Simulation summary

With PET-OMat-S (machine-learned potential), we obtain for ordered In₀.₅Ga₀.₅Sb [P4̄m2] a formation energy of 0.03 eV/atom.

With PET-OMat-S (machine-learned potential), we obtain for Ga₁₂Mo [Im3̄] a formation energy of -0.03 eV/atom.

With PET-OMAD-S (machine-learned potential), we obtain for BaAu2HfSe4 [I222] a formation energy of -0.93 eV/atom.

With r2SCAN+D3(BJ), we obtain for ScNbF8 [Amm2] a formation energy of -3.65 eV/atom.